Calculated properties

With r²SCAN, we obtain for AgPbBr₂Cl [Pm, monoclinic] an atomic volume of 36.2 Å³ per atom.
Calculations on Rb2Li2SnO4 [C2/m] with GGA-PBEsol yield a m_e* of 0.38 m0.
With AM05, we obtain for V₂Ir₃ [I4/mmm, tetragonal] an atomic volume of 13.8 Å³ per atom.
Calculations on MgIn2SnO6 [R3] (-0.5% uniaxial strain along [1-100]) with HSE yield a theoretical direct band gap of 3.523 eV.
Calculations on La2ZnIn3 [Cm] with SevenNet-0 (machine-learned potential) yield an atomic volume of 27.3 Å³ per atom.
With optB86b-vdW, we obtain for Cu₂SnTe₃ [Imm2, orthorhombic] (6 GPa) a theoretical energy band gap of 0.00 eV.
With LDA, we obtain for Pd₈TeS [P4̄, tetragonal] (biaxial ε_∥ = -2.4%, (001) plane) an electronic DOS in a window of about ±0.2 eV centered on the Fermi energy of 0.475 states/eV per atom.
With HSE, we obtain for CsRbIn₂Br₆ [Cm, monoclinic] a theoretical energy band gap of 3.60 eV.
Calculations on CuCdAlS₃ [Cm, monoclinic] with PET-MAD-S 1.6 (machine-learned potential) yield a heat of formation of -0.91 eV atom⁻¹.
Calculations on CsK2TlCl4 [P2/m] (+2.4% biaxial strain in the (001) plane) with r²SCAN yield a wavenumber of the lowest-lying optical phonon at the Brillouin zone centre (negative if imaginary) of 29.54 cm⁻¹, a one-third of the trace of the high-frequency dielectric tensor of 2.609 and a long-wavelength refractive index n_∞ averaged over polarisation directions of 1.615.
Calculations on Cd₂Mg₃ZnO₆ [P1, triclinic] with MACE-MPA-0 (machine-learned potential) yield a heat of formation of -2.01 eV atom⁻¹.
Calculations on Nb₃VGa₂C₂ [P3m1, trigonal] with SevenNet-0 (machine-learned potential) yield a G_Hill of 48.13 GPa, a VRH Young's modulus of 131.7 GPa, a C11 of 226.2 GPa, a C12 of 132.8 GPa, a C13 of 138.1 GPa and a C33 of 223.1 GPa.
With GAM, we obtain for antiperovskite Sr₃NSb ((001)-plane biaxial strain: -3%, cell clamped out of plane) a ΔE vs. the undeformed cell of 20.89 meV per atom and a mean in-plane stress (negative in compression) of -3.631 GPa.
With PBEsol0, we obtain for Hg2ZnSeTe2 [Imm2] (at 1.5 GPa) a theoretical energy band gap of 0.93 eV.
With GGA-PBEsol, we obtain for delafossite silver aluminate [R3̄m, rhombohedral] (strained +1.5% in shear between [0001] and [112̄0]) a ΔE vs. the undeformed cell of 0.157 meV per atom and a shear stress σ_s of 0.306 GPa.
With GGA-PBEsol, we obtain for WFe3Si2 [P4/mmm] (+0.75% uniaxial strain along [100]) an atomic volume of 11.1 Å³ per atom.
Calculations on Be₃SO₂ [Cmc2₁, orthorhombic] with GGA-PBEsol yield a static relative permittivity of 9.2.
Calculations on Cd₃Hg₅S₆Se₂ [P3m1, trigonal] with HSE yield a theoretical direct band gap of 0.445 eV and a harmonic mean of the directional hole effective masses of 0.220 m0.
Calculations on ThOI2 [Cm] with rVV10 yield an atomic volume of 29.3 Å³ per atom.
With SOGGA11, we obtain for CaPdGa₂Ge [I4mm, tetragonal] a wavenumber of the lowest-lying optical phonon at the Brillouin zone centre (negative if imaginary) of 48.88 cm⁻¹.
Calculations on Sn₂Ge₂STe₃ [R3m, rhombohedral] with HSE yield a theoretical energy band gap of 0.59 eV.
Calculations on bismuth selenochloride [P6₃mc, hexagonal] with vdW-DF-cx yield a heat of formation of -0.79 eV atom⁻¹.
Calculations on Hf2Ge [I4/mcm] (+1.5% uniaxial strain along [100]) with GGA-PBEsol yield an atomic volume of 18.9 Å³ per atom.
With PET-OMat-S (machine-learned potential), we obtain for TiZn₆Rh [Fm3̄m, cubic] a polycrystalline longitudinal sound velocity of 4.733 km/s, a polycrystalline shear wave velocity of 2.208 km/s and a Debye temperature from elastic constants of 303.0 K.
Calculations on ScInAl2N4 [P-4m2] (at 5 GPa) with PET-OMat-S+D3(BJ) (machine-learned potential) yield a wavenumber of the lowest-lying optical phonon at the Brillouin zone centre (negative if imaginary) of 113.4 cm⁻¹, a mean phonon thermal conductivity κ_ph at a temperature of 300 K of 62.69 W/m·K, a lattice thermal conductivity κ_⊥ (normal to c) at room temperature of 82.37 W/m·K, a lattice thermal conductivity parallel to c (300 K) of 23.32 W/m·K and a directionally averaged lattice thermal conductivity at room temperature without isotope scattering of 62.93 W/m·K.
With HSE, we obtain for Sr4NiPtCu2P4 [Imm2] (-1% biaxial strain in the (001) plane) an atomic volume of 20.6 Å³ per atom.
Calculations on GaB [R3m, rhombohedral] with HSE yield an electronic DOS in a window of about ±0.2 eV centered on the Fermi energy of 0.186 states/eV per atom and an average electron speed at the Fermi level of 13.78 10⁵ m/s.
Calculations on FePt2 [C2/m] with r²SCAN yield an electronic DOS in a window of about ±0.4 eV centered on the Fermi energy of 0.636 states/eV per atom, a degree of spin polarisation around E_F of -37.92 %, a maximum zone-centre phonon frequency ω_max of the modelled cell of 266.0 cm⁻¹ and a maximum site-projected spin moment of 3.343 μB.
With GGA-PBEsol, we obtain for HfRu₂Ga [Immm, orthorhombic] a theoretical energy band gap of 0.00 eV.
Measurements on NaH (Fm-3m) find a = 4.89 Å (rock salt) and a density of 1.396 g/cm³ (rock-salt). With GGA-PBEsol, we obtain for sodium hydride [Fm3̄m, cubic] a unit cell dimension a of 4.795 Å, a ρ of 1.446 g/cm^3, a ⟨d_NN⟩ of 2.397 Å and an average distance d_avg from Na to the 6 nearest atoms of 2.397 Å.
Calculations on sodium sulfate [I4̄2m, tetragonal] with r2SCAN0+SOC yield a theoretical energy band gap of 7.82 eV.
With PET-OMAD-S (machine-learned potential), we obtain for TaSi₅Mo₂Ru₄ [I4/mmm, tetragonal] a G_Hill of 97.34 GPa, a VRH Young's modulus of 258.2 GPa, a C11 of 369.8 GPa, a C12 of 179.7 GPa, a C13 of 187.2 GPa and a C33 of 381.9 GPa.